formula & space group & system & theory & remark & result \\
\hline
RuMn$_{2}$Al$_{3}$ & P4/mmm & - & SevenNet-0 (machine-learned potential) & - & volume 13.5 Å³/atom \\
NbPt$_{2}$Se$_{6}$ & C2/m & - & r2SCAN+D3(BJ) & - & calculated density 7.781 g cm⁻³; average nearest-neighbor distance 2.523 Å; unit cell dimension a 12.13 Å; lattice parameter b 3.655 Å; lattice parameter c 10.27 Å; ∠(a, c) of the conventional cell 116.3 ° \\
BaZrHf$_{2}$O$_{7}$ & C2 & - & r²SCAN & - & enthalpy of formation -3.64 eV per atom \\
2H-WSe2 & P63/mmc & +2.25% shear strain between [1-100] and [11-20] & mTASK & doubtful & electron effective mass m* 0.55 mₑ \\
Nb$_{4}$Mo$_{2}$C$_{3}$ & P3m1 & - & HSE & - & calculated E$_{gap}$ 0.00 eV \\
ZrWSe2Te2 & P-3m1 & - & r2SCAN+rVV10 & - & volume 25.1 Å³/atom \\
Ag7Pb3 & C2/m & at 10 GPa & GGA-PBEsol & - & D(E) averaged from about 0.2 eV below to about 0.2 eV above E$_{F}$ 0.285 states/eV per atom \\
MgCdSe$_{2}$ & P$\bar{3}$m1 & - & LDA & - & volume 21.1 Å³/atom \\
Nb2CuAl3 & R-3m & - & r²SCAN & - & single-crystal elastic constant C44 122.7 GPa; Poisson's ratio ν$_{H}$ in the Hill approximation 0.193; speed of sound (longitudinal, polycrystalline) 7.368 km/s; transverse elastic wave velocity in the polycrystal 4.545 km/s; Debye temperature Θ$_{D}$ from the average sound velocity 604.3 K \\
Ti$_{3}$NiS$_{6}$ & R$\bar{3}$ & ε_[1$\bar{1}$00] = -1.5%, uniaxial & PET-OMAD-S (machine-learned potential) & - & E(ε) − E(0) 1.442 meV atom⁻¹; uniaxial stress (+ tensile, − compressive) -1.933 GPa \\
Ir$_{7}$Ge$_{2}$Si$_{2}$ & P3m1 & - & GGA-PBEsol & - & enthalpy of formation -0.14 eV per atom \\
Hf6Zn7 & R-3m & - & HSE & - & volume 17.8 Å³/atom \\